Calculated properties

r2SCAN+rVV10 predicts that NbReMo2Se8 (Pmm2) (+1.5% biaxial strain in the (010) plane) has an average volume per atom of 21.2 Å3/atom.
r2SCAN+D3(BJ)-ATM predicts that Ba2CdTeO6 (R-3) (+2.4% biaxial strain in the (0001) plane) has a lowest zone-center optical phonon frequency (negative if imaginary) of 79.39 cm⁻¹, an average high-frequency dielectric constant of 4.163 and a static refractive index n(0) averaged over directions of 2.041.
GGA-PBEsol gives K2ThGeSeS3 (Pm) an average volume per atom of 26.7 Å3/atom.
DD-RSH-CAM gives LuWN3 (Ama2) a calculated direct band gap of 3.241 eV.